{"formula": "MgLa2Zn", "sg": "P4/mmm", "case": "Zr substituting for La, 1 in 16", "xc": "r2SCAN meta-GGA", "length of lattice vector a [Å]": 3.796, "unit-cell edge length c [Å]": 7.816, "mean distance between the dopant and its 13 nearest neighbours [Å]": 3.367, "atomic volume change ΔΩ/Ω_0 [%]": -2.396}
{"formula": "hexagonal Ti4AlN3", "sg": "#194", "case": "As atom occupying an Al lattice site (As_Al), doped with 25% arsenic", "xc": "r2SCAN meta-GGA", "length of lattice vector a [Å]": 3.003, "unit-cell edge length c [Å]": 22.97, "mean distance between the dopant and its 12 nearest neighbours [Å]": 2.791, "atomic volume change ΔΩ/Ω_0 [%]": -0.370}
{"formula": "4Hb-TaSe2", "sg": "P63/mmc", "case": "Re substituting for Ta (site 2 of 2), 1 in 12", "xc": "r2SCAN+D3(BJ)", "length of lattice vector a [Å]": 3.446, "unit-cell edge length c [Å]": 25.25, "mean distance between the dopant and its 6 nearest neighbours [Å]": 2.538, "atomic volume change ΔΩ/Ω_0 [%]": -0.880}
{"formula": "Ca3InGa", "case": "slab cut parallel to the (001) plane, ~8 Å thick ({110} of the parent tetragonal lattice)", "xc": "DFT (PBEsol)", "length of lattice vector a [Å]": 5.271, "length of lattice vector b [Å]": 20.54, "average nearest-neighbour interatomic distance [Å]": 3.154, "vertical height h between the lowest and highest atoms [Å]": 5.389}
{"formula": "LaCoSnN", "sg": "P4/nmm", "xc": "DFT (PBEsol)", "length of lattice vector a [Å]": 3.856, "unit-cell edge length c [Å]": 9.485, "volumetric mass density [g/cc]": 7.782, "average nearest-neighbour interatomic distance [Å]": 2.284, "mean bond length at the Co site for 8-fold coordination [Å]": 2.589}
{"formula": "SnTeS4", "sg": "Pmn21", "case": "Ga substituting for Te, 1 in 4", "xc": "r2SCAN+D3(BJ)", "length of lattice vector a [Å]": 3.667, "length of lattice vector b [Å]": 6.367, "unit-cell edge length c [Å]": 11.88, "mean distance between the dopant and its 6 nearest neighbours [Å]": 2.499, "atomic volume change ΔΩ/Ω_0 [%]": -3.285}
{"formula": "BaCrNiAs2", "sg": "I-4m2", "xc": "DFT (PBEsol)", "length of lattice vector a [Å]": 3.911, "unit-cell edge length c [Å]": 12.96}
{"formula": "rhombohedral Al4Hf2NbC6", "sg": "#166", "case": "Zr atom occupying a Hf lattice site (Zr_Hf), site fraction 1/8", "xc": "r2SCAN meta-GGA", "length of lattice vector a [Å]": 3.291, "unit-cell edge length c [Å]": 48.61, "mean distance between the dopant and its 6 nearest neighbours [Å]": 2.348, "atomic volume change ΔΩ/Ω_0 [%]": 0.191}
{"formula": "trigonal AgCu4Al3", "sg": "#156", "xc": "r2SCAN meta-GGA", "length of lattice vector a [Å]": 2.752, "unit-cell edge length c [Å]": 16.79, "volumetric mass density [g/cc]": 6.681, "average nearest-neighbour interatomic distance [Å]": 2.588, "minimum interatomic distance [Å]": 2.499}
{"formula": "trigonal Cd5ZnSe4Te2", "sg": "#156", "case": "Cl atom occupying a Se lattice site (Cl_Se) (site 2 of 4), site fraction 1/16", "xc": "r2SCAN meta-GGA", "length of lattice vector a [Å]": 4.433, "unit-cell edge length c [Å]": 21.47, "mean distance between the dopant and its 4 nearest neighbours [Å]": 3.105, "atomic volume change ΔΩ/Ω_0 [%]": 1.931}
{"formula": "monoclinic ordered Cd0.125Zn0.875S", "sg": "#6", "xc": "r2SCAN meta-GGA", "length of lattice vector a [Å]": 6.674, "length of lattice vector b [Å]": 3.841, "unit-cell edge length c [Å]": 12.64}
{"formula": "RbCrCl3", "sg": "C2/c", "case": "Sb substituting for Cr (site 2 of 2), 1 in 8", "xc": "HSE06 hybrid DFT", "remark": "not the ground state", "length of lattice vector a [Å]": 12.47, "length of lattice vector b [Å]": 7.155, "unit-cell edge length c [Å]": 13.45, "mean distance between the dopant and its 4 nearest neighbours [Å]": 2.675, "atomic volume change ΔΩ/Ω_0 [%]": 3.890}
{"formula": "η2-AlCu", "sg": "C2/m", "case": "Ga substituting for Cu (site 2 of 3), 6.67% Ga", "xc": "r2SCAN meta-GGA", "length of lattice vector a [Å]": 11.96, "length of lattice vector b [Å]": 4.082, "unit-cell edge length c [Å]": 6.908, "mean distance between the dopant and its 11 nearest neighbours [Å]": 2.631, "atomic volume change ΔΩ/Ω_0 [%]": 1.478}
{"formula": "monoclinic ZrO2", "case": "Ce atom occupying a Zr lattice site (Ce_Zr), site fraction 1/8", "xc": "HSE06 hybrid DFT", "length of lattice vector a [Å]": 5.208, "length of lattice vector b [Å]": 5.224, "unit-cell edge length c [Å]": 5.378, "mean distance between the dopant and its 7 nearest neighbours [Å]": 2.260, "atomic volume change ΔΩ/Ω_0 [%]": 2.769}
{"formula": "monoclinic LiH3O2", "sg": "#12", "case": "N atom occupying an O lattice site (N_O) (3-fold site), site fraction 1/16", "xc": "r2SCAN+D3(BJ)", "length of lattice vector a [Å]": 7.303, "length of lattice vector b [Å]": 8.217, "unit-cell edge length c [Å]": 3.163, "average distance from the dopant site to its nearest neighbor [Å]": 1.019, "atomic volume change ΔΩ/Ω_0 [%]": 1.696}
{"formula": "chalcopyrite AgAlSe2", "sg": "I-42d", "case": "In substituting for Ag, 1 in 8", "xc": "r2SCAN meta-GGA", "length of lattice vector a [Å]": 6.122, "unit-cell edge length c [Å]": 10.77, "mean distance between the dopant and its 4 nearest neighbours [Å]": 2.956, "atomic volume change ΔΩ/Ω_0 [%]": 2.692}